DFT results

## amorphous SiO2 with 4.1 OH per nm², HCOOH adsorbed, 1.45 nm² cell
transition-state theory on rev-vdW-DF2//r2SCAN+rVV10 results
remark: not checked against measurements; one patch of a glass that a learned potential made; the slab has a lower form
Arrhenius activation energy of molecular desorption at 250 °C: 0.74 eV
log10(k_des/s⁻¹) for molecular desorption at 150 °C: 8.5
log10(k_des/s⁻¹) for molecular desorption at 250 °C: 10.2
log10(k_des/s⁻¹) for molecular desorption at 350 °C: 11.3
log10(k_des/s⁻¹) for molecular desorption at 450 °C: 12.1